Computed values

Ca3WO6 (P21/c) by fully quasi-harmonic phonons in HSE06 (with r2SCAN's k-mesh correction) -> full-QHA orientation-averaged linear expansion coefficient α_L at 300 K with the HSE06 hybrid functional 10.3 10⁻⁶/K